According to BEEF-vdW, MoRu4Co (space group R3) (+1.6% biaxial strain in the (0001) plane) has an average volume per atom of 14 Å3/atom.
At the DFT (PBEsol) level, Ta2Ni2Sn (space group Cmmm) (on the lattice of Zr2Ni2Sn) shows a DOS near EF (about ±0.2 eV) of 1.016 states/eV per atom.
At the r2SCAN meta-GGA level, LiCdCl3 (space group Pm-3m) shows an average volume per atom of 28 Å3/atom.
According to r2SCAN meta-GGA, LiNbO3-type TiZnO₃ (-3% (0001) biaxial strain) (remark: without LO-TO splitting) has a highest Γ-point phonon frequency of 817 cm^-1.